Calculated properties

r2SCAN+rVV10 predicts that the band of the Hf-O stretch of OH bonded to Hf (the higher in wavenumber of 2 such; one mode per cell) at the reacting site after the step O-HfCl2(OH)* + H2O → O-HfCl(OH)2* + HCl (earlier: HfCl4 binds at O-H and loses Cl as HCl, then H2O replaces the grafted group's Cl with OH, releasing HCl) on α-cristobalite SiO2(101) surface with 4.9 single silanol groups per nm² (cell covering 1.6 square nanometres) (remark: such values missed their lab check in r2SCAN+rVV10; the product may have lower forms; less sure, as it couples to atoms that were held) has an ω_harm of 717 cm⁻¹ and a harmonic frequency of the deuterated isotopologue (D replacing H) of 694 cm⁻¹.